Calculated properties

RuO4 in C2/c, +0.75% uniaxial strain along [100] by HSE06+D3(BJ) => computed band gap 3.5 eV
BiSeI (bismuth selenoiodide) in P21/m, +1% biaxial strain in the (100) plane, other dimensions held by rev-vdW-DF2 => mean electron mass 0.22 m_e
perovskite potassium nickel trifluoride in Pm-3m by PBE0 => largest spin moment on one atom 1.709 μB; vs experimental value: ordered moment = 2.2 μB (cubic, for Ni, 4.2 K)
Ti7HfO16 in P1 by GFN1-xTB (tight binding) => hole mass (harmonic mean over directions) 2.699 m_e
CaSc2CSn in P4/mmm by r2SCAN => density of states within about 0.2 eV of the Fermi level 0.109 states/eV per atom
SnPb3S4 in Cmmm, at 4.5 GPa by r2SCAN => lattice constant a 8.210 Å, lattice constant b 11.60 Å, lattice constant c 4.100 Å, density 7.387 g/cm³, mean distance to the nearest neighbour 2.881 Å, shortest distance from S to its first shell of neighbours 2.861 Å
Fe2Ni9As in P4/mmm by PBEsol => density of states within about 0.4 eV of the Fermi level 0.900 states/eV per atom, spin polarisation near the Fermi level -45.78 %, largest spin moment on one atom 2.876 μB
Ti2SrPbO6 in P4/mmm, at 4 GPa by PET-OMat-S (machine-learned potential) => volume 12 Å³/atom
Pd2Pt6In in Imm2 by PET-MAD-S 1.6 (machine-learned potential) => energy of formation -0.2 eV/atom
SnLaTe3 in P-31m by MACE-MPA-0+D3(BJ) (machine-learned potential) => bulk modulus 26 GPa
Ta4RhAl in I422 by LDA => energy of formation -0.2 eV/atom
AuTi3 in Pm-3m, on the lattice of Ti3Cu by r²SCAN+rVV10 => density of states within about 0.2 eV of the Fermi level 1.347 states/eV per atom, mean Fermi velocity 2.174 10⁵ m/s
MoAu2O4 in Fd-3m by PET-OMAD-S (machine-learned potential) => volume 14 Å³/atom
stannite Ag2ZnSiSe4 in I-42m, -0.5% biaxial strain in the (001) plane by PBEsol => energy relative to the unstrained cell 0.255 meV/atom, mean in-plane stress, positive in tension -0.283 GPa
Ag4AlGa3Se8 in C2 by OFR2 => computed band gap 0.7 eV
Al3PtTi2 in R-3m by r2SCAN => volume 16 Å³/atom
Sn2CoCu4Ag in Pmm2 by r2SCAN => net moment 0.2 μB/atom
AuAlSe2 in I-42d by AM05 (remark: doubtful: the gap is so narrow that the bands may be inverted) => mean electron mass 0.05 m_e
CdPb3SSe3 in P4mm by rSCAN (remark: doubtful: it includes the strain energy of another functional's geometry) => energy of formation -0.6 eV/atom
Ga2CuTe4 in I-42m, started as Fmm2 by LDA => elastic constant C33 56.83 GPa, elastic constant C44 23.92 GPa, Poisson's ratio (Hill average) 0.322, longitudinal speed of sound in a polycrystal 3.273 km/s, transverse speed of sound in a polycrystal 1.677 km/s, elastic Debye temperature 184.5 K
Zn2SnCdTe4 in Fmm2 by SevenNet-l3i5 (machine-learned potential) => volume 35 Å³/atom
Mo2PbMgO8 in I-4 by HSE06 => density 5.824 g/cm³, mean distance to the nearest neighbour 1.884 Å, lattice constant a 5.242 Å, lattice constant c 11.44 Å, mean distance from the Mg site to its 8 nearest neighbours 2.394 Å
Mn6FeGaO2 in Fm-3m, on the lattice of Mn6FeGaN2 by rMS-RPBEl => density of states within about 0.2 eV of the Fermi level 0.734 states/eV per atom, spin polarisation near the Fermi level -4.55 %, largest spin moment on one atom 2.801 μB
HfSn4S8Se2 in C2/m, +1.5% biaxial strain in the (001) plane by rev-vdW-DF2 => volume 24 Å³/atom
Hf2Nb2C3 in R3m, on the lattice of Cr2Hf2C3 by r2SCAN => mean distance to the nearest neighbour 2.137 Å, mean distance from the Nb site to its first shell of neighbours 2.149 Å
Mo3W2Ta3 in Immm, +1.6% uniaxial strain along [010] by r2SCAN => lattice constant a 3.194 Å, lattice constant b 4.597 Å, lattice constant c 18.07 Å, density 15.00 g/cm³, mean distance to the nearest neighbour 2.726 Å, shortest distance from W to its first shell of neighbours 2.684 Å
GaFe4Hf5 in P4/mmm by LDA (remark: without LO-TO splitting) => top optical phonon 238 cm-1
Cu2Ti in Cmcm by HSEsol => net moment 0.5 μB/atom
Ti6C3S2 in C2/m, +2% biaxial strain in the (100) plane by r2SCAN => volume 14 Å³/atom
Zn5HgS4Te2 in R3 by vdW-DF-cx => hole mass (harmonic mean over directions) 0.306 m_e
PuRb2Cl6 in P-3m1 by PBEsol+SOC => net moment 0.4 μB/atom
UPtGe in P-62m by BLYP+SOC => net moment 0.7 μB/atom